Simulation summary

TaAl3 (space group I4/mmm), D022 structure, in hydrostatic tension | r2SCAN | hydrostatic tensile stress (at 0.8% mean linear strain) 3.28 GPa | hydrostatic tensile stress (at 2% mean linear strain) 7.58 GPa | hydrostatic tensile stress (at 4% mean linear strain) 13.3 GPa | hydrostatic tensile stress (at 6% mean linear strain) 17.6 GPa | hydrostatic tensile stress (at 8% mean linear strain) 20.6 GPa | hydrostatic tensile stress (at 10% mean linear strain) 22.7 GPa